Calculated properties

We ran r2SCAN on Gd7Lu2O3N7 in No. 160 and found that its density is 9.46 g/cm³, its energy above competing phases is 54 meV/atom and its cohesive energy is 6.45 eV/atom. When the lanthanum aluminum germanide LaAl2Ge2 in No. 164 is calculated with r²SCAN+rVV10, the density is 5.04 g/cm³, the energy above competing phases is -30 meV/atom, the cohesive energy is 4.52 eV/atom and the states at Fermi level is 0.35 per eV per atom. When the sodium silver hafnium telluride NaAg3HfTe4 in No. 215 is calculated with r²SCAN+rVV10, the density is 6.00 g/cm³, the energy above competing phases is 42 meV/atom and the cohesive energy is 3.56 eV/atom. When PbThO3 in Pm-3m is calculated with r2SCAN, the density is 8.65 g/cm³, the energy above competing phases is 487 meV/atom and the cohesive energy is 5.98 eV/atom. We ran r2SCAN on intermetallic GdIrPt in No. 74 and found that its density is 16.38 g/cm³, its cohesive energy is 6.57 eV/atom and its states at Fermi level is 0.68 per eV per atom. We ran r²SCAN+U on the rubidium manganese platinum fluoride Rb2MnPtF6 in No. 139 and found that its density is 5.16 g/cm³ and its energy above competing phases is 176 meV/atom. We ran r2SCAN on Tl2Si2S5 in No. 82 and found that its density is 3.78 g/cm³ and its cohesive energy is 3.84 eV/atom. When B1 NaH is calculated with PBE, the density is 1.41 g/cm³, the energy above competing phases is -196 meV/atom and the cohesive energy is 1.87 eV/atom. In the lab, NaH (Fm-3m) shows a density of 1.363 g/cm³ (X-ray density) and a cohesive energy of 91.8 kcal/mol (298 K).